Calculated properties

formula	symmetry	case	theory	remark	result
Hf on Pt's site in free-standing monolayer 1T-PtSe2	-	-	rev-vdW-DF2	such values missed their lab check	transition level above valence band (+1/0) -0.17 eV; transition level below conduction band (+1/0) 1.48 eV; transition level relative to the vacuum level (+1/0) -6.04 eV
inverse spinel dizinc stannate	P4_122	Ti_Zn, substitutional site 4a, coordination number 6 with O ligands, mean bond length at the site 2.13 Å	DD-RSH-CAM	less sure for a partly filled d or f shell; the host's gap may be too wide; this method missed its lab check	transition level above valence band (+2/+1) 3.57 eV; transition level below conduction band (+2/+1) 1.21 eV
α-quartz silicon(IV) oxide	-	C_O-K_i complex, total magnetic moment 0 μB for q = +3 and 1 μB for q = +2	DD-r2SCAN	it has rearranged away from the named sites; the same atoms are lower as another defect; the pair isn't bound at some charges; an unsure charge correction	transition level above valence band (+3/+2) 2.24 eV; transition level below conduction band (+3/+2) 8.34 eV
tetragonal lead titanium oxide	P4mm	Li_Pb	HSE06 + a hydrogenic model with r2SCAN's band mass	the host's gap is unsure; not checked against measurements	transition level above valence band (0/-1) 0.00 eV; transition level below conduction band (0/-1) 3.12 eV
Al7ScN8	Cm	Nb_Al, ordered alloy, Wyckoff position 2a, coordinated by 4 N at an average distance of 1.91 Å	HSE06	less sure for a partly filled d or f shell; the host's gap may be too narrow	transition level above valence band (+2/+1) 2.83 eV; transition level below conduction band (+2/+1) 2.52 eV; transition level above valence band (+1/0) 3.50 eV; transition level below conduction band (+1/0) 1.85 eV; transition level above valence band (0/-1) 4.74 eV; transition level below conduction band (0/-1) 0.61 eV
4H-SiC	P63mc	Ti on Si's site next to interstitial F, in its lowest form at each charge	HSE06	its two charges lie on unlike sites or axes; not checked against measurements	transition level above valence band (+1/-1) 1.25 eV; pressure coefficient of the transition level's height above the valence band (+1/-1) -3 meV/GPa; pressure coefficient of the transition level's depth below the conduction band (+1/-1) 5 meV/GPa
tetragonal barium titanium oxide	P4mm	Cd_Ti	DD-RSH-CAM	the perfect host is probably unstable at 0 K; set by a bond between the host's own atoms, which hardly bind the guest	transition level above valence band (0/-2) 1.11 eV; transition level below conduction band (0/-2) 3.20 eV
β-Ga2O3	C2/m	N on O's site next to a vacancy of Ga, on the Ga site with 4 O neighbours at a mean 1.84 Å and the O site with 3 Ga neighbours at a mean 1.87 Å, net spin 0 μB at charge -2 and 1 μB at charge -3	r²SCAN	one charge is never the lowest (negative U); the pair isn't bound at some charges; this method missed its lab check	transition level above valence band (-2/-3) 1.90 eV; transition level below conduction band (-2/-3) 1.13 eV
wurtzite AlN	P63mc	Ca on Al's site next to interstitial H, net spin 0 μB at charge 0 and 1 μB at charge -1, in a metastable form at charge -1	DD-r2SCAN	one charge is never the lowest (negative U)	transition level above valence band (0/-1) 6.04 eV; transition level below conduction band (0/-1) 0.61 eV
hafnium zirconate (HfZrO4)	Pc	Ti_Hf, total magnetic moment 1 μB for q = -1 and 2 μB for q = -2	DD-r2SCAN	-	transition level above valence band (-1/-2) 5.38 eV; transition level below conduction band (-1/-2) 0.95 eV
Zn_i in amorphous La2Si2O7	-	cell average, taking the minimum-energy configuration from each cell	DD-PBE0 on r2SCAN geometries	not checked against measurements; a learned potential made the glass	transition level above valence band (+2/0) 5.08 eV
corundum (aluminium oxide)	-	Si_Al, spin state with total moment 1 μB for defect charge 0 and 0 μB for defect charge -1, metastable form of the defect at charge 0	r²SCAN	it has rearranged away from the named sites; one charge is never the lowest (negative U); this method missed its lab check	transition level above valence band (0/-1) 5.04 eV; transition level below conduction band (0/-1) 2.11 eV
cubic Y2O3	Ia-3	F on O's site next to Ge on Y's site, in its lowest form at each charge	DD-r2SCAN	its two charges lie on unlike sites or axes; not checked against measurements	transition level above valence band (0/-1) 5.32 eV; pressure coefficient of the transition level's height above the valence band (0/-1) 14 meV/GPa; pressure coefficient of the transition level's depth below the conduction band (0/-1) 15 meV/GPa
β-Si3N4	P63/m	Al on Si's site next to B on Si's site, in its lowest form at each charge	DD-r2SCAN	the pair may not be bound; not checked against measurements	transition level above valence band (-1/-2) 2.36 eV; pressure coefficient of the transition level's height above the valence band (-1/-2) 1 meV/GPa; pressure coefficient of the transition level's depth below the conduction band (-1/-2) 13 meV/GPa
interstitial Co in low-density vitreous SiO2	-	cell average, taking the minimum-energy configuration from each cell	r2SCAN+rVV10 on r2SCAN geometries	not checked against measurements; the glass is a bond-switching model	transition level above valence band (+2/+1) 1.62 eV; transition level above valence band (+1/0) 4.03 eV; transition level above valence band (0/-1) 5.04 eV
rutile tin(IV) oxide	-	Al_Sn-Ga_Sn complex, minimum-energy configuration at every charge state	r²SCAN	the pair may not be bound; not checked against measurements	transition level above valence band (-1/-2) 0.70 eV; pressure coefficient of the transition level's height above the valence band (-1/-2) 4 meV/GPa; pressure coefficient of the transition level's depth below the conduction band (-1/-2) 49 meV/GPa
C	Fd-3m	Mg on C's site next to interstitial H, net spin 2 μB at charge +1 and 1 μB at charge 0	HISS	this method missed its lab check	transition level above valence band (+1/0) 1.41 eV; transition level below conduction band (+1/0) 4.61 eV
wurtzite gallium mononitride	-	F_N-Sc_Ga complex, total magnetic moment 0 μB for q = +2 and 1 μB for q = +1	HSE06	one charge is never the lowest (negative U)	transition level above valence band (+2/+1) 2.74 eV; transition level below conduction band (+2/+1) 0.47 eV
zinc-blende GaAs	F-43m	Ga on As's site next to Te on As's site, in its lowest form at each charge	DD-r2SCAN	-	transition level above valence band (0/-1) 0.53 eV; pressure coefficient of the transition level's height above the valence band (0/-1) 4 meV/GPa; pressure coefficient of the transition level's depth below the conduction band (0/-1) 110 meV/GPa
InAl3P4	P-43m	Sb on P's site, an ordered alloy	DD-RSH-CAM	-	transition level above valence band (+1/0) 0.17 eV; transition level below conduction band (+1/0) 2.37 eV
zirconium(IV) silicate (ZrSiO4)	I4_1/amd	Ce_Zr	r2SCAN with HSE06 band edges	less sure for a partly filled d or f shell; may be too deep; the host's gap may be too narrow; not checked against measurements	transition level above valence band (0/-1) 4.09 eV; transition level below conduction band (0/-1) 2.36 eV
zinc-blende ZnS	F-43m	C_Zn	HSE06	a charge may not be stable; the host's gap may be too narrow	transition level above valence band (+1/0) 2.10 eV; transition level below conduction band (+1/0) 1.28 eV; transition level above valence band (0/-1) 2.27 eV; transition level below conduction band (0/-1) 1.11 eV; transition level above valence band (-1/-2) 3.25 eV; transition level below conduction band (-1/-2) 0.13 eV
orthorhombic tritantalum pentanitride	-	Ir_Ta, Wyckoff position 8f, coordinated by 6 N at 2.09 Å on average	HSE06	spin-orbit coupling matters here, and is left out; less sure for a partly filled d or f shell	transition level above valence band (+2/0) 0.97 eV; transition level below conduction band (+2/0) 1.31 eV; transition level above valence band (0/-1) 1.01 eV; transition level below conduction band (0/-1) 1.27 eV; transition level above valence band (-1/-2) 1.58 eV; transition level below conduction band (-1/-2) 0.69 eV
oxygen interstitial defect in a-In-Zn-O, In/Zn = 1/1	-	at a site where it rests at charge 0 as a peroxide ion, with O bonded to In at 2.19 Å, In at 2.23 Å, In at 2.30 Å, and O bonded to Zn at 1.99 Å, In at 2.27 Å	HISS	a learned potential made the glass; not checked against measurements, and a related check on crystals missed; a single hole may be bound too weakly; one site in one model; includes a lasting rearrangement of the glass	transition level above valence band (-1/-2) 0.86 eV
hexagonal La2O3	P-3m1	Ge on La's site, net spin 0 μB at charge -1 and 1 μB at charge -2	DD-r2SCAN	one charge is never the lowest (negative U)	transition level above valence band (-1/-2) 5.29 eV; transition level below conduction band (-1/-2) 0.74 eV
AlGa3P4	P-43m	Pt_Al, alloy with ordered site occupancies	G0W0@r2SCAN + r2SCAN relaxation energies	spin-orbit coupling matters here, and is left out; less sure for a partly filled d or f shell; a charge may not be stable; not converged with the cell's size; not checked against measurements	transition level above valence band (-2/-3) 2.35 eV
single Ca atom adsorbed on a suspended 2H-WS2 monolayer	-	-	r2SCAN+rVV10	such values missed their lab check	transition level above valence band (+2/+1) 0.43 eV; transition level below conduction band (+2/+1) 1.54 eV; transition level relative to the vacuum level (+2/+1) -5.52 eV
monoclinic hafnium dioxide	P2_1/c	W_Hf-V_O complex, 4-coordinate O site, mean O–Hf bond length 2.20 Å, spin-only moments 2 μB (charge +2) and 1 μB (charge +1), charge +2 in a higher-lying local minimum	HSE06	-	transition level above valence band (+2/+1) 3.08 eV; transition level below conduction band (+2/+1) 2.64 eV
fluorite calcium difluoride	-	O_F, total magnetic moment 1 μB for q = +2 and 0 μB for q = +1	DD-r2SCAN	-	transition level above valence band (+2/+1) 3.03 eV; transition level below conduction band (+2/+1) 9.73 eV
zinc-blende cadmium(II) telluride	F-43m	Ta_Cd, total magnetic moment 0 μB for q = +3 and 1 μB for q = +2	HSE06	-	transition level above valence band (+3/+2) 0.21 eV; transition level below conduction band (+3/+2) 1.31 eV
cuprite dicopper oxide	-	Pb_Cu	HSE06	spin-orbit coupling matters here, and is left out	transition level above valence band (+1/0) 1.35 eV; transition level below conduction band (+1/0) 0.68 eV
Ge_i in amorphous AlN	-	cell average, taking the minimum-energy configuration from each cell	DD-PBE0 on r2SCAN geometries	not checked against measurements; a learned potential made the glass	transition level above valence band (+2/0) 2.21 eV